[PET-OMat-S (machine-learned potential)] monoclinic VCu4 [C2/m, no. 12] (remark: not the ground state): volume = 12 Å³ per atom
[HSE06] hexagonal RbBaP [P63/mmc, no. 194]: theoretical smallest direct gap = 1.621 eV
[HISS] tetragonal MgAuZn2 [P4/mmm, no. 123]: lowest optical phonon at the zone centre (negative if imaginary) = 84.93 cm⁻¹
[GGA-PBEsol] hexagonal YTeF [P63mc, no. 186]: volume = 23 Å³ per atom